Calculated properties

MgSiO3 orthopyroxene
functional: a fit to the RPA's screening (on r2SCAN's bands)
reciprocal screening length: 1.43 Å⁻¹

Y2O2(O2) (C2/m)
functional: a fit to the RPA's screening (on r2SCAN's bands)
reciprocal screening length: 1.46 Å⁻¹

rhombohedral Ba2SrUO6 (R-3)
functional: a fit to the RPA's screening (on r2SCAN's bands)
reciprocal screening length: 1.37 Å⁻¹

monoclinic Bi3InS6 (P21/m)
functional: a fit to the RPA's screening (on r2SCAN's bands)
reciprocal screening length: 1.23 Å⁻¹